Simulation summary

indium aluminum sulfide (InAlS2) (#15), electrons
functional: r²SCAN+SOC
remark: The undoped crystal's own electrons and holes change the coefficient by 10 μV/K or more up to 10¹⁸ per cm³ at 900 K, and the second set's often at heavier doping and lower temperature too. Those values hang on the gap, and on giving electrons and holes the same relaxation time. r2SCAN usually makes a gap too narrow. HSE06 gives these bands a gap of 0.92 eV
Seebeck coefficient at 900 K and a carrier concentration of 1e+18 cm⁻³: -253 μV/K
Seebeck coefficient at 900 K and a carrier concentration of 1e+19 cm⁻³: -284 μV/K
Seebeck coefficient at 900 K and a carrier concentration of 1e+20 cm⁻³: -128 μV/K

BeGeN2 (#33), electrons
functional: r²SCAN+SOC
Seebeck coefficient at 900 K and a carrier concentration of 1e+18 cm⁻³: -510 μV/K
Seebeck coefficient at 900 K and a carrier concentration of 1e+19 cm⁻³: -314 μV/K
Seebeck coefficient at 900 K and a carrier concentration of 1e+20 cm⁻³: -140 μV/K

HfZrO4 (Cmmm), holes
functional: HSE06+SOC
Seebeck coefficient at 900 K and a carrier concentration of 1e+18 cm⁻³: 722 μV/K
Seebeck coefficient at 900 K and a carrier concentration of 1e+19 cm⁻³: 524 μV/K
Seebeck coefficient at 900 K and a carrier concentration of 1e+20 cm⁻³: 328 μV/K
Seebeck coefficient at 900 K and a carrier concentration of 1e+21 cm⁻³: 153 μV/K

cesium sodium sulfide (CsNaS) (#129), electrons
functional: r²SCAN+SOC
Seebeck coefficient at 900 K and a carrier concentration of 1e+18 cm⁻³: -624 μV/K
Seebeck coefficient at 900 K and a carrier concentration of 1e+19 cm⁻³: -427 μV/K
Seebeck coefficient at 900 K and a carrier concentration of 1e+20 cm⁻³: -234 μV/K
Seebeck coefficient at 900 K and a carrier concentration of 1e+21 cm⁻³: -71 μV/K

calcium titanate-type MgAl2O4, holes
functional: r²SCAN+SOC
Seebeck coefficient at 900 K and a carrier concentration of 1e+18 cm⁻³: 834 μV/K
Seebeck coefficient at 900 K and a carrier concentration of 1e+19 cm⁻³: 636 μV/K
Seebeck coefficient at 900 K and a carrier concentration of 1e+20 cm⁻³: 438 μV/K
Seebeck coefficient at 900 K and a carrier concentration of 1e+21 cm⁻³: 245 μV/K

palladium vanadium oxide (PdV2O6) (#15), holes
functional: r²SCAN+SOC
remark: The undoped crystal's own electrons and holes change the coefficient by 10 μV/K or more up to 10¹⁸ per cm³ at 600 K and up to 10¹⁹ at 900 K, and the second set's often at heavier doping and lower temperature too. Those values hang on the gap, and on giving electrons and holes the same relaxation time. r2SCAN usually makes a gap too narrow. HSE06 gives these bands a gap of 1.99 eV
Seebeck coefficient at 900 K and a carrier concentration of 1e+18 cm⁻³: 240 μV/K
Seebeck coefficient at 900 K and a carrier concentration of 1e+19 cm⁻³: 432 μV/K
Seebeck coefficient at 900 K and a carrier concentration of 1e+20 cm⁻³: 343 μV/K
Seebeck coefficient at 900 K and a carrier concentration of 1e+21 cm⁻³: 154 μV/K

AgIn5Se8 (P-42m), holes
functional: r²SCAN+SOC
remark: The undoped crystal's own electrons and holes change the coefficient by 10 μV/K or more up to 10¹⁸ per cm³ at 600 K and up to 10¹⁹ at 900 K, and the second set's often at heavier doping and lower temperature too. Those values, of which some even have their sign reversed, hang on the gap, and on giving electrons and holes the same relaxation time. r2SCAN usually makes a gap too narrow. HSE06 gives these bands a gap of 1.19 eV
Seebeck coefficient at 900 K and a carrier concentration of 1e+18 cm⁻³: -180 μV/K
Seebeck coefficient at 900 K and a carrier concentration of 1e+19 cm⁻³: 438 μV/K
Seebeck coefficient at 900 K and a carrier concentration of 1e+20 cm⁻³: 360 μV/K
Seebeck coefficient at 900 K and a carrier concentration of 1e+21 cm⁻³: 158 μV/K

polar orthorhombic ZrO2, holes
functional: r²SCAN+SOC
Seebeck coefficient at 900 K and a carrier concentration of 1e+18 cm⁻³: 826 μV/K
Seebeck coefficient at 900 K and a carrier concentration of 1e+19 cm⁻³: 627 μV/K
Seebeck coefficient at 900 K and a carrier concentration of 1e+20 cm⁻³: 430 μV/K
Seebeck coefficient at 900 K and a carrier concentration of 1e+21 cm⁻³: 242 μV/K

calcium tin fluoride (Ca3SnF2) (#63), electrons
functional: HSE06+SOC
Seebeck coefficient at 900 K and a carrier concentration of 1e+18 cm⁻³: -699 μV/K
Seebeck coefficient at 900 K and a carrier concentration of 1e+19 cm⁻³: -502 μV/K
Seebeck coefficient at 900 K and a carrier concentration of 1e+20 cm⁻³: -308 μV/K
Seebeck coefficient at 900 K and a carrier concentration of 1e+21 cm⁻³: -140 μV/K

gold tin arsenide (AuSnAs) (#5), holes
functional: HSE06+SOC
Seebeck coefficient at 900 K and a carrier concentration of 1e+18 cm⁻³: -25 μV/K
Seebeck coefficient at 900 K and a carrier concentration of 1e+19 cm⁻³: 30 μV/K
Seebeck coefficient at 900 K and a carrier concentration of 1e+20 cm⁻³: 188 μV/K
Seebeck coefficient at 900 K and a carrier concentration of 1e+21 cm⁻³: 97 μV/K

hafnium tin oxide (HfSnO4) (#109), electrons
functional: r²SCAN+SOC
Seebeck coefficient at 900 K and a carrier concentration of 1e+18 cm⁻³: -504 μV/K
Seebeck coefficient at 900 K and a carrier concentration of 1e+19 cm⁻³: -308 μV/K
Seebeck coefficient at 900 K and a carrier concentration of 1e+20 cm⁻³: -133 μV/K

HgSbAs (#160), electrons
functional: HSE06+SOC
Seebeck coefficient at 900 K and a carrier concentration of 1e+18 cm⁻³: -45 μV/K
Seebeck coefficient at 900 K and a carrier concentration of 1e+19 cm⁻³: -45 μV/K
Seebeck coefficient at 900 K and a carrier concentration of 1e+20 cm⁻³: -47 μV/K
Seebeck coefficient at 900 K and a carrier concentration of 1e+21 cm⁻³: -51 μV/K

potassium magnesium phosphide (KMgP) (#129), electrons
functional: r²SCAN+SOC
Seebeck coefficient at 900 K and a carrier concentration of 1e+18 cm⁻³: -497 μV/K
Seebeck coefficient at 900 K and a carrier concentration of 1e+19 cm⁻³: -307 μV/K
Seebeck coefficient at 900 K and a carrier concentration of 1e+20 cm⁻³: -170 μV/K

HT-clinoenstatite MgSiO3, holes
functional: r²SCAN+SOC
Seebeck coefficient at 900 K and a carrier concentration of 1e+18 cm⁻³: 780 μV/K
Seebeck coefficient at 900 K and a carrier concentration of 1e+19 cm⁻³: 582 μV/K
Seebeck coefficient at 900 K and a carrier concentration of 1e+20 cm⁻³: 383 μV/K
Seebeck coefficient at 900 K and a carrier concentration of 1e+21 cm⁻³: 185 μV/K

strontium tin telluride (Sr3SnTe4) (#123), holes
functional: r²SCAN+SOC
remark: The undoped crystal's own electrons and holes change the coefficient by 10 μV/K or more up to 10¹⁸ per cm³ at 900 K, and the second set's often at heavier doping and lower temperature too. Those values hang on the gap, and on giving electrons and holes the same relaxation time. r2SCAN usually makes a gap too narrow. HSE06 gives these bands a gap of 1.06 eV
Seebeck coefficient at 900 K and a carrier concentration of 1e+18 cm⁻³: 463 μV/K
Seebeck coefficient at 900 K and a carrier concentration of 1e+19 cm⁻³: 344 μV/K
Seebeck coefficient at 900 K and a carrier concentration of 1e+20 cm⁻³: 172 μV/K
Seebeck coefficient at 900 K and a carrier concentration of 1e+21 cm⁻³: 83 μV/K

Y2Si2O7 (#11), electrons
functional: r²SCAN+SOC
Seebeck coefficient at 900 K and a carrier concentration of 1e+18 cm⁻³: -551 μV/K
Seebeck coefficient at 900 K and a carrier concentration of 1e+19 cm⁻³: -354 μV/K
Seebeck coefficient at 900 K and a carrier concentration of 1e+20 cm⁻³: -172 μV/K
Seebeck coefficient at 900 K and a carrier concentration of 1e+21 cm⁻³: -70 μV/K

silver bismuth fluoride (AgBiF4) (#123), holes
functional: HSE06+SOC
remark: The holes are so heavy that they may hop rather than move in bands, which the calculation assumes
Seebeck coefficient at 900 K and a carrier concentration of 1e+18 cm⁻³: 905 μV/K
Seebeck coefficient at 900 K and a carrier concentration of 1e+19 cm⁻³: 707 μV/K
Seebeck coefficient at 900 K and a carrier concentration of 1e+20 cm⁻³: 508 μV/K
Seebeck coefficient at 900 K and a carrier concentration of 1e+21 cm⁻³: 310 μV/K

magnesium mercury cadmium telluride (MgHg2Cd2Te5) (#119), holes
functional: HSE06+SOC
Seebeck coefficient at 900 K and a carrier concentration of 1e+18 cm⁻³: 485 μV/K
Seebeck coefficient at 900 K and a carrier concentration of 1e+19 cm⁻³: 414 μV/K
Seebeck coefficient at 900 K and a carrier concentration of 1e+20 cm⁻³: 225 μV/K
Seebeck coefficient at 900 K and a carrier concentration of 1e+21 cm⁻³: 76 μV/K

yttrium scandium indium oxide (YScIn2O6) (#146), holes
functional: r²SCAN+SOC
Seebeck coefficient at 900 K and a carrier concentration of 1e+18 cm⁻³: 884 μV/K
Seebeck coefficient at 900 K and a carrier concentration of 1e+19 cm⁻³: 686 μV/K
Seebeck coefficient at 900 K and a carrier concentration of 1e+20 cm⁻³: 488 μV/K
Seebeck coefficient at 900 K and a carrier concentration of 1e+21 cm⁻³: 290 μV/K

magnesium palladium oxide (Mg6PdO8) (#225), electrons
functional: HSE06+SOC
Seebeck coefficient at 900 K and a carrier concentration of 1e+18 cm⁻³: -704 μV/K
Seebeck coefficient at 900 K and a carrier concentration of 1e+19 cm⁻³: -506 μV/K
Seebeck coefficient at 900 K and a carrier concentration of 1e+20 cm⁻³: -310 μV/K
Seebeck coefficient at 900 K and a carrier concentration of 1e+21 cm⁻³: -130 μV/K

La-Cu-Sn compound LaCuSn (#194), holes
functional: r²SCAN+SOC
remark: The undoped crystal's own electrons and holes change the coefficient by 10 μV/K or more up to 10²⁰ per cm³ at 300 K, up to 10²¹ at 600 K and up to 10²¹ at 900 K, and the second set's often at heavier doping and lower temperature too. Those values, of which some even have their sign reversed, hang on the overlap, and on giving electrons and holes the same relaxation time. r2SCAN can close a real gap. HSE06 gives these bands no gap
Seebeck coefficient at 900 K and a carrier concentration of 1e+18 cm⁻³: -23 μV/K
Seebeck coefficient at 900 K and a carrier concentration of 1e+19 cm⁻³: -23 μV/K
Seebeck coefficient at 900 K and a carrier concentration of 1e+20 cm⁻³: -21 μV/K
Seebeck coefficient at 900 K and a carrier concentration of 1e+21 cm⁻³: 10 μV/K

NaSr3BiO6 (R-3c), electrons
functional: HSE06+SOC
Seebeck coefficient at 900 K and a carrier concentration of 1e+18 cm⁻³: -543 μV/K
Seebeck coefficient at 900 K and a carrier concentration of 1e+19 cm⁻³: -346 μV/K
Seebeck coefficient at 900 K and a carrier concentration of 1e+20 cm⁻³: -164 μV/K

Hg2GeO4 (#70), electrons
functional: r²SCAN+SOC
Seebeck coefficient at 900 K and a carrier concentration of 1e+18 cm⁻³: -540 μV/K
Seebeck coefficient at 900 K and a carrier concentration of 1e+19 cm⁻³: -343 μV/K
Seebeck coefficient at 900 K and a carrier concentration of 1e+20 cm⁻³: -160 μV/K

barium strontium silicide (Ba3SrSi2) (#26), electrons
functional: r²SCAN+SOC
remark: The undoped crystal's own electrons and holes change the coefficient by 10 μV/K or more up to 10¹⁸ per cm³ at 600 K and up to 10¹⁹ at 900 K, and the second set's often at heavier doping and lower temperature too. Those values hang on the gap, and on giving electrons and holes the same relaxation time. r2SCAN usually makes a gap too narrow. HSE06 gives these bands a gap of 0.60 eV
Seebeck coefficient at 900 K and a carrier concentration of 1e+18 cm⁻³: -128 μV/K
Seebeck coefficient at 900 K and a carrier concentration of 1e+19 cm⁻³: -217 μV/K
Seebeck coefficient at 900 K and a carrier concentration of 1e+20 cm⁻³: -214 μV/K
Seebeck coefficient at 900 K and a carrier concentration of 1e+21 cm⁻³: -99 μV/K